crystal, system, functional, remark, log10 of the rate coefficient in s⁻¹ for crossing the barrier out of the adsorbed state at 100 °C, log10 of the rate coefficient in s⁻¹ for crossing the barrier out of the adsorbed state at 200 °C, log10 of the rate coefficient in s⁻¹ for crossing the barrier out of the adsorbed state at 300 °C, log10 of the rate coefficient in s⁻¹ for crossing the barrier out of the adsorbed state at 400 °C
α-cristobalite SiO2(101) with 4.9 single silanols per nm², "reaction O-Co(C5H5)* + N2H4 → O-Co(NHNH2)* + CpH (co-reactant's ligand exchange; following O-H* + CoCp2 → O-Co(C5H5)* + CpH; the grafted Co is bonded to one O and one OH of the surface), 1.63 nm² cell", transition-state theory on RPBE//r2SCAN+rVV10, r2SCAN+rVV10 missed its lab check on barriers; a lower path may exist; a spin crossing wasn't calculated; the products lie above the transition state; the reference surface isn't in its lowest form, -4.5, -0.9, 1.5, 3.2